Calculated properties

LiAc2WO6 in P2_1/c, No. 14
functional: r2SCAN+U
electron effective mass m*: 4.50 m₀

Ra2CdO2Cl2 in C2/m, No. 12
functional: r2SCAN+rVV10
electron effective mass m*: 0.39 m₀

Mn2UNpO8 in Cmmm, No. 65
functional: r2SCAN+U
electron effective mass m*: 3.00 m₀

BiAuTe2 in R-3m, No. 166
functional: r2SCAN+rVV10
electron effective mass m*: 0.22 m₀